First-principles data

Calculations on a neutral indium self-interstitial in ordered InP0.5As0.375Sb0.125 in P3m1 (48-atom cell, from the pure elements) with PET-MAD-S 1.6 (machine-learned potential) yield an E_form of 1.64 eV.
With r2SCAN+rVV10, we obtain for a neutral Ir interstitial in Mg2IrInO6 in R3 (40-atom cell, from the pure elements) (remark: not the ground state; doubtful: it includes the strain energy of another functional's geometry) an E_form of 1.53 eV.
With r2SCAN+D3(BJ)-ATM, we obtain for a neutral vacant gold site in intermetallic CaAuBi2 in P4/nmm (32-atom cell, from the pure elements) an E_form of 0.35 eV.
With HSE06 hybrid DFT, we obtain for a neutral iron antisite on the gold site in intermetallic FeRh4AuGa2 in P4/mmm (32-atom cell, from the pure elements) (remark: doubtful: it includes the strain energy of another functional's geometry) an E_form of -1.60 eV.
With DFT (PBEsol), we obtain for a neutral vacant sulfur site (site 3 of 4) in ordered Cd0.8Zn0.2S0.8Te0.2 in Imm2 (30-atom cell, from the pure elements) an E_form of 2.90 eV.
With DFT (PBEsol), we obtain for a neutral Na-on-Hf antisite (site 2 of 2) in NaBiHf2O6 in R3 (40-atom cell, from the pure elements) (remark: doubtful: two programs disagree under PBEsol) an E_form of 10.19 eV.
Calculations on a neutral nitrogen antisite on the phosphorus site (site 1 of 2) in In2Al2NP3 in Pmm2 (32-atom cell, from the pure elements) with MACE-MPA-0 (machine-learned potential) yield an E_form of 0.04 eV.
With r2SCAN+rVV10, we obtain for neutral hydrogen in an interstitial position in lanthanum nickel zinc oxide La2NiZnO6 in C2/m (40-atom cell, from the pure elements) an E_form of 0.29 eV.
With r2SCAN+D3(BJ)-ATM, we obtain for a neutral tin self-interstitial in ZnSnSi2O7 in C2/c (44-atom cell, from the pure elements) (remark: doubtful: it includes the strain energy of another functional's geometry) an E_form of 4.73 eV.
With r2SCAN meta-GGA, we obtain for neutral oxygen in an interstitial position in K2CdAsH in P2_1/m (30-atom cell, from the pure elements) an E_form of -3.45 eV.
With PET-OMAD-S (machine-learned potential), we obtain for a neutral vacant scandium site (site 2 of 2) in scandium telluride Sc3Te4 in Pbam (28-atom cell, Sc-rich) an E_form of 2.49 eV.
With HSE06 hybrid DFT, we obtain for a neutral vacant lanthanum site (next to 6 Te) in La3Te2S in P-3m1 (24-atom cell, from the pure elements) (remark: doubtful: it includes the strain energy of another functional's geometry) an E_form of 1.33 eV.
With HSE06 hybrid DFT, we obtain for a neutral As-on-Sb antisite (site 2 of 2) in Al4As3Sb in P3m1 (64-atom cell, from the pure elements) (remark: doubtful: it includes the strain energy of another functional's geometry) an E_form of -0.91 eV.
With MACE-MPA-0 (machine-learned potential), we obtain for a neutral vacant oxygen site (next to 2 Ir and 1 Ru) in ruthenium iridium oxide RuIr3O8 in R-3 (24-atom cell, from the pure elements) an E_form of 3.61 eV.
Calculations on a neutral copper antisite on the tantalum site in intermetallic TaCu4Zn5 in P4/mmm (40-atom cell, from the pure elements) with BEEF-vdW (remark: doubtful: it includes the strain energy of another functional's geometry) yield an E_form of 0.29 eV.
With MACE-MPA-0 (machine-learned potential), we obtain for a neutral Pt vacancy (site 1 of 3) in SrPt3 in R-3m (36-atom cell, Sr-rich) an E_form of 0.94 eV.
Calculations on a neutral vacant selenium site (next to 3 Ga and 3 In) in ordered In0.8Ga0.2Te0.6Se0.4 in Cm (30-atom cell, from the pure elements) with mBEEF (remark: doubtful: it includes the strain energy of another functional's geometry) yield an E_form of 1.11 eV.
With r2SCAN+rVV10, we obtain for a neutral vacant copper site in barium copper fluoride Ba2CuF6 in Cmce (36-atom cell, from the pure elements) (remark: doubtful: it includes the strain energy of another functional's geometry) an E_form of 3.84 eV.
With PET-OMat-S (machine-learned potential), we obtain for a neutral Sr-on-Ba antisite (site 1 of 2) in Ba2SrPbSe4 in P2/m (32-atom cell, from the pure elements) an E_form of 0.00 eV.
Calculations on a neutral vacant platinum site (site 1 of 2) in intermetallic Ca8Pt5Au in I-4 (28-atom cell, from the pure elements) with r2SCAN meta-GGA yield an E_form of 1.51 eV.
With r2SCAN meta-GGA, we obtain for a neutral O vacancy in Ba7Bi3O2 in I4/mmm (24-atom cell, from the pure elements) an E_form of 6.64 eV.
With HSE06 hybrid DFT, we obtain for a neutral vacant manganese site (site 1 of 2) in cobalt manganese oxide Co2Mn3O8 in C2/m (26-atom cell, from the pure elements) (remark: doubtful) an E_form of 6.74 eV.
With r2SCAN meta-GGA, we obtain for a neutral tantalum antisite on the aluminum site (12-fold site) in intermetallic TaCoAl5 in P4/mmm (28-atom cell, from the pure elements) an E_form of -0.21 eV.
With DFT (PBEsol), we obtain for a neutral vacant sulfur site in antifluorite lithium sulfide (48-atom cell, S-rich) an E_form of 4.67 eV.
With r2SCAN meta-GGA, we obtain for a neutral gold antisite on the aluminum site in intermetallic Hf3Au2CuAl3 in P31m (27-atom cell, from the pure elements) an E_form of -0.13 eV.
Calculations on a neutral vacant hafnium site in HfSeH2 in R3m (32-atom cell, from the pure elements) with HSE06 hybrid DFT (remark: doubtful: it includes the strain energy of another functional's geometry) yield an E_form of 6.89 eV.
With vdW-DF3-opt2, we obtain for a neutral H interstitial in Y8Sn5Bi in I-4 (28-atom cell, from the pure elements) (remark: doubtful: it includes the strain energy of another functional's geometry) an E_form of -0.43 eV.
Calculations on neutral oxygen in an interstitial position in ordered SnS1.5Te0.5 in P1 (24-atom cell, from the pure elements) with HSE06+D3(BJ) (remark: doubtful: it includes the strain energy of another functional's geometry) yield an E_form of -1.01 eV.
With HSE06 hybrid DFT, we obtain for a neutral K vacancy in K2NbRuO6 in Fm-3m (30-atom cell, from the pure elements) (remark: doubtful: it includes the strain energy of another functional's geometry) an E_form of 3.87 eV.
With r2SCAN meta-GGA, we obtain for neutral nickel in an interstitial position in trigonal barium disilicide (54-atom cell, Si-rich) an E_form of 0.81 eV.
With SevenNet-0 (machine-learned potential), we obtain for neutral fluorine in an interstitial position in indium gallium aluminum antimonide InGaAlSb3 in P3m1 (36-atom cell, from the pure elements) an E_form of -3.12 eV.
Calculations on a neutral vacant platinum site (4-fold site) in intermetallic MgLa2Pt3Sn4 in P-4m2 (30-atom cell, from the pure elements) with BEEF-vdW (remark: doubtful: it includes the strain energy of another functional's geometry) yield an E_form of 2.17 eV.